MnCoSi (P63/mmc): theory against experiment

### Lattice constant a
| source | value | notes |
|---|---|---|
| DFT-PBEsol | 3.92 Å | calculated |
| lab | 4.03 Å | hexagonal Ni2In type, 1273 K |

### Lattice constant c
| source | value | notes |
|---|---|---|
| DFT-PBEsol | 4.91 Å | calculated |
| lab | 5.29 Å | hexagonal Ni2In type, 1273 K |